Computed values

HSE06 run on near-interfacial V_O defect containing 2 added H atoms, m-HfO₂(001) on a-SiO₂, 0.2 Å into the monoclinic HfO2 from interface 1 (remark: one site in one model; this method missed its lab check) finished: ε(0/-2) − E_VBM (monoclinic HfO₂) = 5.07 eV